Calculated properties

- In at the (10-11)[1-210] symmetric tilt grain boundary in hcp Ru, one solute atom per 0.66 nm²: GGA-PBEsol (remark: the same calculation in r2SCAN missed its lab check) solute binding energy at the most stable site relative to a substitutional site in bulk Ru, negative if bound -0.35 eV